Simulation summary

Sb replacing the dangling-bond Ge (backed by two Ge and one O) near HfO2 on Ge(001) (0.3 Å deep in Ge, interface 2, bottom Ge(001)/HfO2 interface) was studied in HISS (remark: one site in one model; shallow levels aren't counted), where its stable charge across the gap of Ge equals 0.00 e.